Simulation summary

[r2SCAN+rVV10] BaTeSe in Cc: E(VB) − E(VB−1) = 0.22 eV
[r²SCAN] nickel copper silver nitride Ni2CuAgN in P4/mmm: mean atoms-in-molecules (AIM) charge on Ni = 0.44 e, mean atoms-in-molecules (AIM) charge on Cu = 0.51 e, mean atoms-in-molecules (AIM) charge on Ag = -0.13 e, mean atoms-in-molecules (AIM) charge on N = -1.25 e